At the Boltzmann equation in r2SCAN level, rhombohedral Y2Th5O13 [R3m, rhombohedral] shows a Wigner coherence term as a fraction of the total lattice thermal conductivity at 300 K (r2SCAN, Boltzmann transport) of 22 %, a lattice thermal conductivity (κxx + κyy + κzz)/3 at 300 K (r2SCAN, BTE) of 3.75 W m-1 K-1, a κL,max/κL,min (r2SCAN, 300 K) of 2.1, a κ_lat along the lowest-conductivity axis (T = 300 K, r²SCAN) of 2.14 W m-1 K-1 and a mode-averaged phonon linewidth normalized by frequency at 300 K with the r2SCAN meta-GGA of 3.0 %.

According to a calculation of effective masses (r2SCAN on HSE06's structure, without spin-orbit coupling), monoclinic ZnTeO4 [P2/c, monoclinic] has an effective hole mass mh* along the direction of smallest mass of 1.78 m_0, a hole effective mass in the heaviest direction of 3.81 m_0, an energy separation to the next band at the valence band maximum of 0.53 eV, a smallest r²SCAN direct gap between the first and second conduction bands near the band edge of 3.11 eV and a minimum VB1–VB2 splitting over states near the VBM of 0.26 eV.